DFT results

With PBEsol ΔSCF on r2SCAN+rVV10 geometries, we obtain for a C atom (bonded to 2 H, N and C; one of 2 alike) of intact adsorbed SiH3(NEt2) on hydroxylated monoclinic HfO2(-111) surface (2.3 terminal OH/nm², 2.3 bridging OH/nm²) (adsorbed at an areal density of 0.76/nm²) (remark: its lab check passed, but had no case like this) a core-level C 1s binding energy (from the vacuum level of the adsorbate-free surface, calibrated to one measured line) of 289.81 eV.
With HSE06 ΔSCF on r2SCAN+rVV10 geometries, we obtain for a C atom (in C12H14O3Y; bonded to H, 2 C and Y; one of 6 alike) of the adsorbed product of the step O-Y(MeCp)2* + O3 → O-Y(MeCp)(MeCpO3)* (earlier: Y(MeCp)3 binds at O-H and loses MeCp as MeCpH) on α-cristobalite SiO2(101) with 4.9 single silanols per nm² (coverage 0.61 per nm²) (remark: its lab check passed, but had no case like this; the product may have lower forms) a core-level C 1s binding energy (from the vacuum level of the adsorbate-free surface, calibrated to one measured line) of 289.22 eV.
Calculations on a C atom (bonded to 2 H and 2 C) of intact adsorbed Si(nPr)(OMe)3 on clean (0001) surface of ruthenium (adsorbed at an areal density of 0.63/nm²) with r2SCAN ΔSCF on r2SCAN+rVV10 geometries (remark: its lab check passed, but had no case like this) yield a core-level C 1s binding energy (from the Fermi level, calibrated to one measured line) of 284.90 eV.
Calculations on a C atom (bonded to 3 H and C) of intact adsorbed (1,5-cyclooctadiene)(ethylcyclopentadienyl)iridium on Ir(111), with a quarter layer of O in fcc hollows (2×2) (coverage 0.98 per nm²) with PBEsol ΔSCF on r2SCAN+rVV10 geometries (remark: its lab check passed, but had no case like this; the hole is probably overscreened in this small cell) yield a core-level C 1s binding energy (from the Fermi level, calibrated to one measured line) of 284.90 eV.
Calculations on a C atom (bonded to 2 H, C and Ga; C-C 1.53 Å, C-Ga 1.98 Å; one of 2 alike) of intact adsorbed GaEt3 on hydroxylated monoclinic ZrO2 (-111) facet with 4.5 μ-OH groups per nm² (adsorbed at an areal density of 0.75/nm²) with r2SCAN ΔSCF on r2SCAN+rVV10 geometries (remark: its lab check passed, but had no case like this; a bond of the surface opens) yield a core-level C 1s binding energy (from the vacuum level of the adsorbate-free surface, calibrated to one measured line) of 288.01 eV.
Calculations on a C atom (bonded to H, 2 C and Ru; one of 5 alike) of intact adsorbed RuCpEt(CO)2 on bare, unpassivated (100) TiN (adsorbed at an areal density of 0.86/nm²) with PBEsol ΔSCF on r2SCAN+rVV10 geometries (remark: its lab check passed, but had no case like this; the hole is probably overscreened in this small cell; a charge-transfer final state, so the main line may lie higher) yield a core-level C 1s binding energy (from the Fermi level, calibrated to one measured line) of 285.58 eV.
Calculations on a C atom (in C4H10AlO3; bonded to 2 H, O and C) of the adsorbed product of the step O-AlEt2* + O3 → O-AlEt(CH2CH2-OOOH)* (earlier: AlEt3 monomer binds at O-H and loses Et as C2H6) on hydroxylated α-Al2O3(0001) (15.3 bridging OH/nm²) (adsorbed at an areal density of 0.73/nm²) with PBEsol ΔSCF on r2SCAN+rVV10 geometries (remark: its lab check passed, but had no case like this; the product may have lower forms) yield a core-level C 1s binding energy (from the vacuum level of the adsorbate-free surface, calibrated to one measured line) of 290.35 eV.
Calculations on a C atom (bonded to H and 2 C; C-C 1.38 to 1.43 Å) of intact adsorbed Pt(MeCp)Me3 on bare, unpassivated (10-10) GaN (adsorbed at an areal density of 1.01/nm²) with PBEsol ΔSCF on r2SCAN+rVV10 geometries (remark: its lab check passed, but had no case like this; partly dissociated, with a bond stretched by over 18%; at best metastable, as a reacted form is lower) yield a core-level C 1s binding energy (from the vacuum level of the adsorbate-free surface, calibrated to one measured line) of 289.19 eV.
With r2SCAN ΔSCF on r2SCAN+rVV10 geometries, we obtain for a C atom (in C2H4; bonded to 2 H and C, and to Ge of the surface; one of 2 alike) of reacted C2H4 (inserted into a surface Ge-Ge bond) on OH/H-terminated Ge(100)-(2×1) (one of each per dimer, all OH on the same side of the dimer row) (adsorbed at an areal density of 0.78/nm²) (remark: other products may be lower) a core-level C 1s binding energy (from the vacuum level of the adsorbate-free surface, calibrated to one measured line) of 288.88 eV.
Calculations on a C atom (in a molecule with no bond to the surface; bonded to 3 C) of intact adsorbed benzaldehyde on Si(100)-(2×1), with one OH and one H on each dimer, and every OH on the same side of the row (coverage 0.85 per nm²) with r2SCAN ΔSCF on r2SCAN+rVV10 geometries (remark: its lab check passed, but had no case like this; the surface is metastable, as it has a lower form; at best metastable, as a reacted form is lower; less sure, as electrons probably drifted into a level that the hole pulls down) yield a core-level C 1s binding energy (from the vacuum level of the adsorbate-free surface, calibrated to one measured line) of 290.23 eV.
Calculations on a C atom (bonded to 3 H and Si; one of 3 alike) of intact adsorbed SiMe3Cl on fluorinated wurtzite ZnO(10-10) with 11.9 F per nm² (adsorbed at an areal density of 0.75/nm²) with r2SCAN ΔSCF on r2SCAN+rVV10 geometries (remark: its lab check passed, but had no case like this; the surface is metastable, as it has a lower form; at best metastable, as a reacted form is lower; a bond of the surface opens) yield a core-level C 1s binding energy (from the vacuum level of the adsorbate-free surface, calibrated to one measured line) of 290.71 eV.
Calculations on a C atom (in C4H12N2Si; bonded to 3 H and N; one of 4 alike) of the adsorbed product of the step N-SiH(NMe2)2* + H → N-Si(NMe2)2* + H2 (earlier: SiH(NMe2)3 binds at N-H and loses NMe2 as HNMe2) on β-Si3N4(0001) with 6.0 NH2 and 6.0 NH per nm² (coverage 0.67 per nm²) with HSE06 ΔSCF on r2SCAN+rVV10 geometries (remark: its lab check passed, but had no case like this; the product may have lower forms) yield a core-level C 1s binding energy (from the vacuum level of the adsorbate-free surface, calibrated to one measured line) of 290.00 eV.
Calculations on a C atom (in CH3Al; bonded to 3 H and Al) of reacted AlMeCl2 (split into CH3Al (on Co) and 2 × Cl (on Co)) on clean (0001) surface of cobalt (adsorbed at an areal density of 1.19/nm²) with r2SCAN ΔSCF on r2SCAN+rVV10 geometries (remark: its lab check passed, but had no case like this; other products may be lower; the hole is probably overscreened in this small cell) yield a core-level C 1s binding energy (from the Fermi level, calibrated to one measured line) of 283.49 eV.